Computed values

Formula & Space group & Theory & Result \\
\hline
orthorhombic ZnSnN2 & Pna21 & r2SCAN & m_h* (∥ b) 0.93 m₀; a-axis hole mass m_h,a 1.6 m₀; effective mass of holes in the c direction 2.0 m₀ \\
Co5 Li7 O12 & P-1 & r2SCAN+U & m_h* at 3° from [1−10] 3.6 m₀; m_h* at 3° from [110] 4.2 m₀; effective mass of holes along c* 18 m₀ \\
Na2TlInSe4 & I-4 & r2SCAN+rVV10 & effective hole mass parallel to the ab plane 1.2 m₀; effective mass of holes in the c direction 0.40 m₀ \\
BaPtCl6 & R-3m & r2SCAN+rVV10 & effective hole mass parallel to the ab plane 2.0 m₀; effective mass of holes in the c direction 9.1 m₀ \\
PdC8O2N2H10I2 & P-1 & r2SCAN+rVV10 & m_h* at 8° from [01−1] 1.5 m₀; m_h* at 13° from [011] 2.4 m₀; hole mass 4° off the bc-plane normal 22 m₀ \\
LaAg3Se3 & R-3 & r2SCAN+rVV10 & effective hole mass parallel to the ab plane 0.68 m₀; effective mass of holes in the c direction 1.2 m₀ \\
Cs1 Li1 Nd2 S4 & Cmcm & r2SCAN+rVV10 & effective mass of holes in the c direction 0.88 m₀; a-axis hole mass m_h,a 2.2 m₀; m_h* (∥ b) 4.8 m₀ \\
F8 Fe2 Mn1 & I-42m & r2SCAN+U & effective hole mass parallel to the ab plane 20 m₀ \\
Ac1 Co1 Cs1 O4 & P2_1/m & r2SCAN+U & hole mass 9° off the bc-plane normal 25 m₀; hole effective mass at 9 degrees from the crystallographic c direction 44 m₀ \\
Cs3 S1 Te2 & P-62m & r2SCAN+rVV10 & effective hole mass parallel to the ab plane 22 m₀; effective mass of holes in the c direction 0.77 m₀ \\
Mn3 O16 Sb2 Ti3 & P1 & r2SCAN+U & hole mass 9° off the bc-plane normal 2.5 m₀; hole mass m_h at 28° off the b-axis 5.2 m₀; m_h* at 7° from [01−1] 9.2 m₀ \\
B4 Ba1 O12 Sb2 & C2/c & r2SCAN & effective mass of holes at 3° to the a-axis 4.6 m₀; m_h* (∥ b) 4.8 m₀; hole effective mass at 3° from the normal to the ab plane 13 m₀ \\
Ag1 Ga1 Ge1 Se4 & I-4 & r2SCAN+rVV10 & effective hole mass parallel to the ab plane 1.2 m₀; effective mass of holes in the c direction 1.8 m₀ \\
Ce2 Rb3 S6 Y1 & C2/m & r2SCAN+rVV10 & m_h* (∥ b) 38 m₀; a-axis hole mass m_h,a 38 m₀ \\
selenate jarosite KFe3(SeO4)2(OH)6 & - & r2SCAN+U & effective hole mass parallel to the ab plane 0.98 m₀; effective mass of holes in the c direction 38 m₀ \\
Nb2 Ni3 Se8 & Pbam & r2SCAN & a-axis hole mass m_h,a 1.3 m₀; effective mass of holes in the c direction 1.5 m₀; m_h* (∥ b) 2.5 m₀ \\
In1 La1 Se3 Zn1 & P2_1/m & r2SCAN+rVV10 & [10−1] hole mass 0.60 m₀; m_h* (∥ b) 0.88 m₀; m_h* at 14° from [101] 3.3 m₀ \\
Br1 In5 S5 & Pmn2_1 & r2SCAN & effective mass of holes in the c direction 0.60 m₀; a-axis hole mass m_h,a 0.73 m₀; m_h* (∥ b) 1.8 m₀ \\
Co1 O2 Rb5 Se1 & P4/mmm & r2SCAN+rVV10 & effective hole mass parallel to the ab plane 16 m₀ \\
Ir1 La3 O7 & Cmcm & r2SCAN & effective mass of holes in the c direction 2.7 m₀; a-axis hole mass m_h,a 7.7 m₀; m_h* (∥ b) 11 m₀ \\
Cs1 Ge1 O1 S2 Tl1 & C2/m & r2SCAN+rVV10 & m_h* (∥ b) 0.45 m₀; m_h* normal to the bc plane 2.4 m₀; effective mass of holes in the c direction 7.3 m₀ \\
B4 Gd2 O9 & P-1 & r2SCAN & hole effective mass m_h* at 10° from the b* axis 4.1 m₀; effective mass of holes at 12° to the a-axis 12 m₀; hole effective mass at 12° from the normal to the ab plane 18 m₀ \\
Br5 Fr2 In1 & I4mm & r2SCAN+rVV10 & effective hole mass parallel to the ab plane 1.9 m₀; effective mass of holes in the c direction 39 m₀ \\
Ba3As2P & P-62m & r2SCAN+rVV10 & effective hole mass parallel to the ab plane 2.6 m₀; effective mass of holes in the c direction 0.84 m₀ \\
C20H14O2S2 & C2/c & r2SCAN+rVV10 & m_h* (∥ b) 12 m₀; m_h* at 23° from [101] 13 m₀; m_h* at 19° from [10−1] 19 m₀ \\
Cs2 F6 Ga1 Li1 & P-3m1 & r2SCAN & effective mass of holes in the c direction 8.5 m₀ \\
C3 N6 Pu2 & C2/m & r2SCAN & effective mass of holes in the c direction 1.1 m₀; m_h* (∥ b) 8.2 m₀ \\
C10H16Ga2 & P2_1/c & r2SCAN+rVV10 & hole mass 3° off the bc-plane normal 1.7 m₀; m_h* (∥ b) 13 m₀; hole effective mass at 3 degrees from the crystallographic c direction 16 m₀ \\
KIrF5 & C2/c & r2SCAN & effective mass of holes in the c direction 1.9 m₀; m_h* normal to the bc plane 47 m₀ \\
Ba2 Te4 Zr1 & P2_1/m & r2SCAN+rVV10 & m_h* (∥ b) 0.36 m₀; m_h* at 12° from [10−1] 2.3 m₀; [101] hole mass 3.5 m₀ \\
KOsH2Cl8 & P-1 & r2SCAN+rVV10 & effective mass of holes at 4° to the a-axis 2.6 m₀; hole effective mass at 20 degrees from the crystallographic c direction 16 m₀ \\
Cs1 O8 Se2 Tl1 & R-3 & r2SCAN & effective hole mass parallel to the ab plane 5.9 m₀; effective mass of holes in the c direction 4.8 m₀ \\